compound; symmetry; functional; shear modulus (VRH average) [GPa]; Hill Young's modulus EH [GPa]; elastic modulus C11 [GPa]; elastic modulus C12 [GPa]; elastic modulus C13 [GPa]; elastic modulus C33 [GPa]
Ag6GaSb; P-6m2; PET-OMAD-S (machine-learned potential); 8.60; 25.05; 112.1; 88.19; 83.77; 120.1